Simulation summary

With HSE06+D3(BJ), we obtain for carbon dioxide (P42/mnm, #136) a theoretical smallest direct gap of 8.788 eV.
With HSE06, we obtain for Ge6SSe4Te (P3m1) a theoretical smallest direct gap of 0.908 eV.
With r2SCAN0, we obtain for AlLaOSi (P63mc, #186) (at 7.5 GPa) a theoretical smallest direct gap of 2.446 eV.
With HSE06, we obtain for ε-bismuth(III) oxide (-1.2% isotropic strain within the (001) plane) a theoretical smallest direct gap of 3.237 eV. Measurements on unstrained Bi2O3 (β, tetragonal, P-421c) find a band gap of 2.58 eV.
Calculations on HfK2O6Po (Fm-3m, #225) with HSE06 yield a theoretical smallest direct gap of 2.394 eV.
Calculations on Ge5N8Si (Pm, #6) (+1.8% [001]/[010] shear strain) with HSE06 yield a theoretical smallest direct gap of 4.228 eV, an energy relative to the unstrained cell of 0.966 meV/atom and a shear stress of 1.449 GPa.
With r2SCAN+rVV10, we obtain for 2H-tungsten telluride (at 4 GPa) a theoretical smallest direct gap of 1.170 eV.
Calculations on Cd5HgS3TeSe2 (Cm) with B1WC yield a theoretical smallest direct gap of 1.014 eV.